{"compound": "a-InGaZnO4 model prepared by cooling at 270 K/ps", "system": "In atom (bonded to 4 O; 2.98 Å from the defect) at an O vacancy holding one H (charge -1; as H on metal; the missing O was bonded to 2 In and 2 Ga; nearest metals Ga at 1.8 Å, Ga at 2.3 Å, In at 2.5 Å, Zn at 3.4 Å and In at 3.5 Å)", "method": "LAK on r²SCAN geometries", "remark": "such values missed their lab check, which had only other elements; a learned potential made the glass; the structure isn't a minimum in HSE06; it may ionize in a larger cell; metals trap two of the electrons, and in HSE06 such forms are almost never as stable as charge +1; includes a lasting rearrangement of the glass", "¹¹⁵In NMR quadrupolar coupling parameter C_Q [MHz]": 226}
{"compound": "otherwise H-covered Si(001)-2×1", "system": "band of the antisymmetric deformation of SiH3 bonded to Ge (mixed with the antisymmetric deformation of SiH3 bonded to Si; 2 modes per cell) at the reacting site after the step Si2H6(g) → SiH3* + SiH3* (at neighbouring atoms of two dimers in one row (bare Si and bare Ge)), 2.4 nm² cell", "method": "r²SCAN+rVV10", "remark": "the product may have lower forms", "portion of the band attributable to the stated motion [%]": 74}
{"compound": "O vacancy with added N near the amorphous Al2O3/amorphous InGaZn4O7 interface", "system": "6.4 Å from interface 1 on the amorphous InGaZn4O7 side", "method": "HSE06", "remark": "one site in one model; a lower structure may be missing; includes a wider rearrangement of the stack; not checked against measurements", "defect passivation energy, N2 molecule reference, mid-gap Fermi level of amorphous InGaZn4O7 (negative = energy released) [eV]": 2.29, "ΔE of the reaction defect + NH3 → passivated defect + 3/2 H2 at EF = midgap of amorphous InGaZn4O7 (ΔE < 0 exothermic) [eV]": 3.40}
{"compound": "Zr(0001)/w-Al0.75Sc0.25N(0001)/Zr(0001) junction in short circuit", "system": "monodomain film with 8 cation planes, chemically ordered with the minority cation in zigzag chains, lattice mismatch taken up by straining the hcp Zr", "method": "PBEsol on r²SCAN+rVV10 geometries", "remark": "the same calculation in r2SCAN+rVV10 missed its lab check; an interface reacted; includes any change in the interface's bonding", "n-type Schottky barrier for P away from the electrode relative to P toward it [eV]": -0.83}